Calculated properties

compound  case  theory  remark  result
a-In–Ga–Zn–O with cation ratio In:Ga:Zn = 1:2:1  In atom (neighbours O at 2.05, 2.14, 2.16, 2.16 and 2.26 Å; nearest metal Ga at 2.97 Å; 2.91 Å from the defect) at interstitial H (charge 0; as H on metal; nearest metals Ga at 1.7 Å, Ga at 2.7 Å, In at 2.9 Å, Ga at 3.0 Å and Ga at 3.1 Å)  LAK on r2SCAN geometries  a learned potential made the glass; this form is never the stable one in HSE06  site-projected s spin magnetisation (PAW sphere) -0.001 electrons; np↑ − np↓ within the atomic PAW sphere -0.002 electrons; l = 2 spin population in the atom's PAW augmentation sphere 0.000 electrons
amorphous InGaZnO4 of low density (5.24 g/cm³)  In atom (neighbours O at 2.13, 2.15, 2.15, 2.21 and 2.37 Å; nearest metal Ga at 3.00 Å; 5.47 Å from the defect) at an O vacancy holding one H (charge 0; as H on metal; the missing O was bonded to 2 Ga and 1 Zn; nearest metals Ga at 1.7 Å, Ga at 1.8 Å, Zn at 3.1 Å, Zn at 3.4 Å and In at 3.8 Å)  HSE06 on r2SCAN geometries  a learned potential made the glass; this form is never the stable one in HSE06  site-projected s spin magnetisation (PAW sphere) 0.001 electrons; np↑ − np↓ within the atomic PAW sphere 0.000 electrons; l = 2 spin population in the atom's PAW augmentation sphere 0.000 electrons
a-In–Ga–Zn–O with cation ratio In:Ga:Zn = 1:1:2  O atom (neighbours Zn at 1.86 Å (which has 3 O), Zn at 2.06 Å (5 O), Zn at 2.08 Å (4 O), Zn at 2.18 Å (4 O); 3.28 Å from the defect) at an O vacancy (charge +1; the missing O was bonded to 2 In and 2 Zn; nearest metals Zn at 2.0 Å, In at 2.1 Å, In at 2.3 Å, Zn at 2.5 Å and In at 3.2 Å)  r2SCAN  a learned potential made the glass; this form is never the stable one in HSE06  site-projected s spin magnetisation (PAW sphere) 0.003 electrons; np↑ − np↓ within the atomic PAW sphere 0.035 electrons
a-Ga-Zn-O (cation ratio Ga:Zn = 5:1)  Ga atom (neighbours O at 1.91, 1.92, 1.94, 1.96 and 1.98 Å; nearest metal Ga at 2.83 Å; 4.82 Å from the defect) at an O vacancy (charge +1; the missing O was bonded to 2 Ga and 1 Zn; nearest metals Ga at 1.6 Å, Zn at 2.0 Å, Ga at 2.5 Å, Ga at 2.8 Å and Ga at 3.2 Å)  r2SCAN  a learned potential made the glass; this form is never the stable one in HSE06  site-projected s spin magnetisation (PAW sphere) 0.003 electrons; np↑ − np↓ within the atomic PAW sphere 0.002 electrons; l = 2 spin population in the atom's PAW augmentation sphere 0.001 electrons
a-Ga-Zn-O (cation ratio Ga:Zn = 1:1)  Zn atom (neighbours O at 1.94, 1.97, 1.97 and 2.04 Å; nearest metal Zn at 2.97 Å; 2.79 Å from the defect) at interstitial H (charge 0; as H on metal; nearest metals Zn at 1.8 Å, Zn at 1.9 Å, Zn at 2.2 Å, Zn at 2.6 Å and Zn at 2.8 Å)  LAK on r2SCAN geometries  a learned potential made the glass; the structure isn't a minimum in HSE06; this form is never the stable one in HSE06  site-projected s spin magnetisation (PAW sphere) -0.002 electrons; np↑ − np↓ within the atomic PAW sphere -0.001 electrons; l = 2 spin population in the atom's PAW augmentation sphere 0.003 electrons
a-In–Ga–Zn–O with cation ratio In:Ga:Zn = 2:1:2  O atom (neighbours Ga at 1.79 Å (which has 4 O), In at 2.10 Å (5 O), In at 2.10 Å (5 O); 2.12 Å from the defect) at an O vacancy (charge +1; the missing O was bonded to 2 In, 1 Ga and 1 Zn; nearest metals Zn at 1.9 Å, In at 2.2 Å, Ga at 2.4 Å, In at 2.6 Å and Zn at 3.1 Å)  r2SCAN  a learned potential made the glass; it may ionize in a larger cell; this form is never the stable one in HSE06  site-projected s spin magnetisation (PAW sphere) 0.005 electrons; np↑ − np↓ within the atomic PAW sphere 0.030 electrons
amorphous In2O3  In atom (neighbours O at 2.06, 2.10, 2.17, 2.20 and 2.44 Å; nearest metal In at 3.29 Å; 1.91 Å from the defect) at an O vacancy (charge +1; the missing O was bonded to 4 In; nearest metals In at 1.9 Å, In at 2.2 Å, In at 2.3 Å, In at 2.6 Å and In at 3.6 Å)  HSE06 on r2SCAN geometries  a learned potential made the glass; it may ionize in a larger cell; this form is never the stable one in HSE06  site-projected s spin magnetisation (PAW sphere) 0.029 electrons; np↑ − np↓ within the atomic PAW sphere 0.022 electrons; l = 2 spin population in the atom's PAW augmentation sphere 0.005 electrons
a-In-Zn-O (cation ratio In:Zn = 5:1)  In atom (neighbours O at 2.09, 2.10, 2.20 and 2.25 Å; nearest metal In at 3.17 Å; 2.09 Å from the defect) with the most spin in its sphere at an O vacancy (charge +1; the missing O was bonded to 3 In; nearest metals In at 2.1 Å, In at 2.5 Å, In at 2.6 Å, In at 3.1 Å and In at 3.3 Å)  LAK on r2SCAN geometries  a learned potential made the glass; it may ionize in a larger cell; this form is never the stable one in HSE06  site-projected s spin magnetisation (PAW sphere) 0.124 electrons; np↑ − np↓ within the atomic PAW sphere 0.061 electrons; l = 2 spin population in the atom's PAW augmentation sphere -0.002 electrons